Computed values

PBEsol gives the band of the symmetric Si-Cl stretch of Cl bonded to Si (mixed with the Si-Cl stretch of Cl bonded to Hf and Si; one mode per cell) at the reacting site after the step SiCl4 → SiCl3* + Cl* on clean (-111) facet of m-HfO2 (simulation cell of 1.3 nm²) (remark: such values missed their lab check in r2SCAN+rVV10; the product may have lower forms) a ν̃_harm of 547 cm^-1.

rev-vdW-DF2 predicts that the band of the bend of OH bonded to two Al (mixed with the Mo-O stretch of O bonded to Al and Mo; the 2nd highest in wavenumber of 4 such; one mode per cell) at the reacting site after the step O-H* + MoCl5 → O-MoCl4* + HCl on surface-hydroxylated α-Al2O3(0001) with bridge-bonded OH at an areal density of 15.3 nm⁻² (simulation cell of 1.4 nm²) (remark: such values missed their lab check in r2SCAN+rVV10; the product may have lower forms) has a ν̃_harm of 902 cm^-1.

r2SCAN+rVV10 gives the band of the antisymmetric Si-C stretch of CH3 bonded to Si (mixed with the rock of CH3 bonded to Si; skeletal bend at Si bonded to two C, N and O; one mode per cell) at the reacting site after the step O-H* + SiMe3(NEt2) → O-SiMe2(NEt2)* + CH4 on OH-terminated α-cristobalite SiO2(101) with 4.9 single Si-OH groups per nm² (simulation cell of 1.6 nm²) (remark: such values missed their lab check in r2SCAN+rVV10; the product may have lower forms) a ν̃_harm of 803 cm^-1.

rev-vdW-DF2 predicts that the band of the C-H stretch of CH bonded to two C (4 modes per cell) at the reacting site after the step Si-H* + CoCp2 → Si-C5H5* + CoH(C5H5) on H-saturated Si(100)-2×1 (two H per dimer, one on each Si) (simulation cell of 1.2 nm²) (remark: the product may have lower forms) has an intensity-weighted ⟨ν̃_harm⟩ of 3116 cm^-1.

r2SCAN+rVV10 predicts that a gain peak (mostly the antisymmetric N-H stretch of weakly hydrogen-bonded NH2 bonded to Hf and Si) in the infrared difference spectrum (after less before, reacting groups only, field normal to the surface, 20 cm-1 line width) of the step N-HfCl3* + N2H4 → N-HfCl2(NHNH2)* + HCl (earlier: HfCl4 binds at N-H and loses Cl as HCl) on (0001) face of beta-Si3N4 carrying 6.0 NH2 sites and 6.0 NH sites per nm² (simulation cell of 1.5 nm²) (remark: such values missed their lab check in r2SCAN+rVV10; the product may have lower forms) has a ν̃_harm of 3527 cm^-1.

rev-vdW-DF2 gives the band of the C-C stretch of CH3 bonded to C (one mode per cell) at the reacting site before the step Et* + H* → C2H6 (earlier: C2H6 dissociates at a bond to H) on bare Ir(111) (1.0 nm² cell) (remark: such values missed their lab check in r2SCAN+rVV10) a ν̃_harm of 1001 cm^-1.

r2SCAN+rVV10 predicts that the band of the wag of NH2 bonded to Ga (mixed with the Ga-N stretch of NH2 bonded to Ga; the lower in wavenumber of 2 such; one mode per cell) at the reacting site after the step N-H* + HfCl4 → N-HfCl3* + HCl on NH2/H-terminated GaN(10-10) (one NH2 on each surface Ga, one H on each surface N) (simulation cell of 1.0 nm²) (remark: the product may have lower forms; less sure, as it couples to atoms that were held) has a ν̃_harm of 572 cm^-1 and a vibrational wavenumber in the harmonic approximation with hydrogen exchanged for deuterium of 438 cm^-1.

RPBE at r2SCAN's lattice gives Ga_Zr–C_O in baddeleyite (ZrO2) (charge +2, at a 3-fold site of O, C1 symmetry, local vibrational mode: the highest of 2) (remark: its lab check passed, but had no case like this) a ν_harm of 1182 cm^-1.

rev-vdW-DF2 gives the band of the antisymmetric Ga-C stretch of CH3 bonded to Ga (one mode per cell) at the reacting site after the step GaMe3 → GaMe2* + Me* on bare Ru(0001) (1.0 nm² cell) (remark: such values missed their lab check in r2SCAN+rVV10; the product may have lower forms) a ν̃_harm of 511 cm^-1.

PBEsol predicts that the band of the Ga-O stretch of OH bonded to Ga (the lower in wavenumber of 2 such; one mode per cell) at the reacting site before the step O-H* + O-ZnEt* → (O)2Zn* + C2H6 (earlier: ZnEt2 binds at O-H and loses Et as C2H6) on amorphous InGaZnO4 surface model (OH coverage = 6.9 nm⁻²) (simulation cell of 1.2 nm²) (remark: such values missed their lab check in r2SCAN+rVV10; one small patch, and a learned potential made the glass) has a ν̃_harm of 605 cm^-1.